Simulation summary

the transition state of the gas-phase addition Ta((CH3)3CN)(N(CH3)2)3 + NH3 → Ta((CH3)3CNH)(N(CH3)2)3(NH2) (singlet-state reaction) was studied in ωB97X-D3(BJ), where its bond-breaking H···N distance equals 1.34 angstrom, its Mayer bond order for the H-N bond being cleaved equals 0.40, its d(Ta–N) of the forming bond equals 2.33 angstrom, its Mayer bond order of the developing tantalum–nitrogen bond equals 0.62, its d(H–N) of the forming bond equals 1.27 angstrom and its Mayer bond order of the developing hydrogen–nitrogen bond equals 0.41.
Within ωB97X-D3(BJ), the product complex of the gas-phase silylation Nb((CH3)3CN)(N(CH3)2)3 + SiH4 → Nb((CH3)3CN)(N(CH3)2)2(SiH3) + HN(CH3)2 (total electron spin 0) is found to have a H-N internuclear distance for the bond formed in going from reactants to products of 1.02 angstrom and a H–N Mayer BO (bond made in the reaction) of 0.93.